Computed values

NbP(101) on top of Ag2SO4(011) was studied in r²SCAN+rVV10, where its minimum distance across the interface d_min equals 2.19 Å and its interfacial dipole shift equals 0.133 eV.
Within r²SCAN+rVV10 with HSE06 band edges, MoSe2 on CdPSe3 is found to have a conduction-band edge of MoSe2 above that of CdPSe3 of 0.0330 eV.
Pnma Ca3SiO(001) on Pm-3m LaAlO3(110) was studied in r²SCAN+rVV10 with HSE06 band edges, where its valence-band edge of Ca3SiO above that of LaAlO3 equals 5.09 eV and its conduction-band edge of Ca3SiO above that of LaAlO3 equals 0.773 eV.
Within r²SCAN+rVV10 with HSE06 band edges, a KCuO2(010)/BaSnO3(100) heterostructure is found to have a valence-band edge of KCuO2 above that of BaSnO3 of -0.475 eV and a conduction-band edge of KCuO2 above that of BaSnO3 of -0.116 eV.
Within r²SCAN+D4, the (0001) surface plane of skippenite (Bi2Se2Te) is found to have a valence band maximum below the vacuum level of 5.90 eV.
an AgAlS2(101)/Si(110) heterostructure was studied in r²SCAN+rVV10 with HSE06 band edges, where its valence-band edge of AgAlS2 above that of Si equals -1.22 eV and its conduction-band edge of AgAlS2 above that of Si equals 0.855 eV.
1L-WSi2N4/1L-BiTeI was studied in r²SCAN+rVV10, where its E_bind equals 14.3 meV/Å², its interlayer distance equals 3.51 Å and its dipole-induced potential step at the interface equals -0.0839 eV.
PbSe(111) on top of SnSe2(0001) was studied in r²SCAN+rVV10, where its work of separation per unit area equals 0.259 J/m², its minimum distance across the interface d_min equals 3.15 Å and its interfacial dipole shift equals -1.03 eV.